{"formula": "elemental silicon-I", "case": "hafnium interstitial, charge 0, spin 1, about C3v symmetry, nucleus: Si with 4 Si at 2.35 to 2.36 Å, 5.95 Å from the atom with the most spin, mean of 6 alike", "xc": "HSE06", "remark": "the ground state is unsure; sensitive to the k-mesh; the isotropic part lacks core polarization", "smallest-magnitude principal value of the ²⁹Si hyperfine tensor [MHz]": -6.15, "²⁹Si hyperfine parameter A2 (principal values ordered by magnitude) [MHz]": -6.24, "²⁹Si principal hyperfine coupling constant of largest magnitude [MHz]": -7.27}
{"formula": "zinc-blende SiGe", "sg": "F-43m", "case": "interstitial Ge, an ordered alloy, charge +1, spin 1/2, about Cs symmetry, nucleus: Si with 4 Ge at 2.42 to 2.44 Å, 2.84 Å from the atom with the most spin", "xc": "HSE06", "remark": "this charge is never the stable one; the isotropic part lacks core polarization", "smallest-magnitude principal value of the ²⁹Si hyperfine tensor [MHz]": -58.4, "²⁹Si hyperfine parameter A2 (principal values ordered by magnitude) [MHz]": -60.1, "²⁹Si principal hyperfine coupling constant of largest magnitude [MHz]": -60.2}
{"formula": "α-quartz silicon(IV) oxide", "sg": "No. 154", "case": "phosphorus atom occupying an oxygen lattice site, charge +1, spin 1, about C1 symmetry, nucleus: Si with 3 O at 1.59 Å and 1 P at 2.23 Å, 2.23 Å from the atom with the most spin", "xc": "HSE06", "remark": "the ground state is unsure; the isotropic part lacks core polarization", "smallest-magnitude principal value of the ²⁹Si hyperfine tensor [MHz]": -8.71, "²⁹Si hyperfine parameter A2 (principal values ordered by magnitude) [MHz]": -9.31, "²⁹Si principal hyperfine coupling constant of largest magnitude [MHz]": -15.7}
{"formula": "4H-SiC", "sg": "P63mc", "case": "F on C's site next to a vacancy of Si, 4H polytype, charge +1, spin 1, on the hexagonal site of Si and the quasi-cubic site of C, about Cs symmetry, nucleus: Si with 4 C at 1.83 to 1.90 Å, 1.83 Å from the atom with the most spin, mean of 2 alike, the lower in isotropic coupling's size of 2 such", "xc": "HSE06", "remark": "the isotropic part lacks core polarization", "smallest-magnitude principal value of the ²⁹Si hyperfine tensor [MHz]": 9.19, "²⁹Si hyperfine parameter A2 (principal values ordered by magnitude) [MHz]": 10.6, "²⁹Si principal hyperfine coupling constant of largest magnitude [MHz]": 11.4}
{"formula": "beta-Si3N4", "sg": "P63/m", "case": "S on N's site, charge -2, spin 1/2, on the N site with 3 Si at a mean 1.74 Å, about C1 symmetry, nucleus: Si with 4 N at 1.69 to 1.75 Å, 5.46 Å from the atom with the most spin", "xc": "HSE06", "remark": "this charge is never the stable one; the isotropic part lacks core polarization", "smallest-magnitude principal value of the ²⁹Si hyperfine tensor [MHz]": -17.0, "²⁹Si hyperfine parameter A2 (principal values ordered by magnitude) [MHz]": -17.2, "²⁹Si principal hyperfine coupling constant of largest magnitude [MHz]": -20.2}
{"formula": "zircon-type hafnium(IV) silicate", "case": "aluminum atom occupying a silicon lattice site, charge 0, spin 1/2, about Cs symmetry, nucleus: Si with 4 O at 1.62 to 1.64 Å, 3.95 Å from the atom with the most spin", "xc": "HSE06", "remark": "a lower, rearranged state exists; the isotropic part lacks core polarization", "smallest-magnitude principal value of the ²⁹Si hyperfine tensor [MHz]": 0.81, "²⁹Si hyperfine parameter A2 (principal values ordered by magnitude) [MHz]": 1.39, "²⁹Si principal hyperfine coupling constant of largest magnitude [MHz]": 1.46}